Calculated properties

formula; space group; system; method; remark; result
tetragonal CaO2 (001)/t-ZrO2 (001); -; -; r2SCAN+rVV10; -; "ideal work of separation 0.641 J m-2; shortest distance across the interface 2.18 Å; interface dipole (ID) -1.21 eV"
cubic CaO (100)/orthorhombic CdP2 (100); -; -; r2SCAN+rVV10; -; "ideal work of separation 0.571 J m-2; shortest distance across the interface 2.26 Å; interface dipole (ID) -1.07 eV"
hexagonal Zn (0001)/cubic ZnS (110), lattice match 4; -; -; r2SCAN+rVV10; -; "shortest distance across the interface 2.39 Å; interface dipole (ID) -0.491 eV"
P21 HfZrO4(001) [ferroelectric hafnia (100)] on Fm-3m K2Pt(110); -; -; r2SCAN+rVV10; -; "ideal work of separation 1.05 J m-2; shortest distance across the interface 2.55 Å; interface dipole (ID) 2.33 eV"
rutile-type RuO2 (110)/cubic Li2Te (110); -; -; r2SCAN+rVV10; -; "shortest distance across the interface 1.91 Å; interface dipole (ID) 0.372 eV"
RaLaFe2O5; P4/mmm; -; DFT-r2SCAN; -; atomic volume 13.7 Å³ per atom
face-centered cubic Au (111)/rhombohedral LaAlO3 (11-20); -; -; r2SCAN+rVV10; -; "shortest distance across the interface 2.33 Å; interface dipole (ID) 0.916 eV"
cubic TaIr3 (110)/tetragonal ZnSiAs2 (110); -; -; r2SCAN+rVV10; this method failed a lab check: work of separation; ideal work of separation 3.67 J m-2
SiO2 (001) (P41212)/orthorhombic AlGaN2 (010) [wurtzite (10-10)]; -; -; r2SCAN+rVV10 with HSE06 band edges; -; "valence band offset of the film with respect to the substrate -1.48 eV; conduction band offset of the film with respect to the substrate 1.69 eV"
Ni3Sn-type ZrNi3; -; -; DFT-r2SCAN; -; "shear modulus μ 78 GPa; Young's modulus E 205 GPa"
I41/amd GdVO4(110) on I41/a BaAu2O4(100); -; -; r2SCAN+rVV10; -; "ideal work of separation 1.72 J m-2; shortest distance across the interface 2.05 Å; interface dipole (ID) -0.161 eV"
orthorhombic LaLuO3 (001)/orthorhombic LaInO3 (001), lattice match 2; -; -; r2SCAN+rVV10 with HSE06 band edges; -; "valence band offset of the film with respect to the substrate -0.188 eV; conduction band offset of the film with respect to the substrate 2.02 eV"
cubic KCl (110)/B3 AlSb (110), lattice match 2; -; -; r2SCAN+rVV10; -; "ideal work of separation 0.618 J m-2; shortest distance across the interface 2.43 Å; interface dipole (ID) -2.52 eV"
Pm-3m HoRh(110) on F-43m GaSb(110); -; -; r2SCAN+rVV10; this method failed a lab check: work of separation; ideal work of separation 2.18 J m-2
face-centered cubic Pt (100)/cubic AlAs (100), lattice match 2; -; -; r2SCAN+rVV10; -; "shortest distance across the interface 2.44 Å; interface dipole (ID) -0.147 eV"
HfNbS (hafnium niobium sulfide); Pnma; partner: Al(001), face: (0 1 0); DFT-r2SCAN; -; "work of adhesion at the interface with Al(001) calculated with the r2SCAN functional 2.04 J m-2; wetting ratio W_ad/2γ with Al(001) (r²SCAN) 0.95; r²SCAN-calculated excess energy per unit area of the interface with Al(001) 0.76 J m-2"
1L-ZnPS3/1L-SnS2; -; -; r2SCAN+rVV10 with HSE06 band edges; -; conduction band offset of the top layer with respect to the bottom layer 1.61 eV
NaCl-type KI (100)/rhombohedral Bi2Se3 (0001); -; -; r2SCAN+rVV10 with HSE06 band edges; -; "valence band offset of the film with respect to the substrate -0.242 eV; conduction band offset of the film with respect to the substrate 4.25 eV"
I41/amd YSi2(001) on Fm-3m SrO(100); -; -; r2SCAN+rVV10; this method failed a lab check: work of separation; ideal work of separation 0.713 J m-2
cubic SrSe (100)/orthorhombic Rb2PtS2 (001), lattice match 2; -; -; r2SCAN+rVV10; -; "ideal work of separation 0.266 J m-2; shortest distance across the interface 3.38 Å; interface dipole (ID) 0.693 eV"
film of Bi (0001) on Ta-terminated TaN (10−12) (tungsten carbide type); -; -; r2SCAN+rVV10; -; "ideal work of separation 2.18 J m-2; work of adhesion (limited to the metal's work of cohesion) 0.622 J m-2; wetting angle 0 deg; equilibrium interfacial distance d_0 1.92 Å"
tetragonal MgSiAs2 (101)/B3 AlSb (100); -; -; r2SCAN+rVV10 with HSE06 band edges; -; "valence band offset of the film with respect to the substrate -0.615 eV; conduction band offset of the film with respect to the substrate -0.412 eV"
Fm-3m NaCl(100) on P-4m2 AlInP2(001) [zincblende (100)]; -; -; r2SCAN+rVV10; -; "ideal work of separation 0.527 J m-2; shortest distance across the interface 2.94 Å; interface dipole (ID) -1.29 eV"
face-centered cubic Pt (110)/orthorhombic LaFeO3 (100); -; -; r2SCAN+rVV10 with HSE06 band edges; this method failed a lab check: a barrier's change between two metals on one substrate; "Schottky barrier to the conduction band 2.13 eV; Schottky barrier to the valence band 1.52 eV"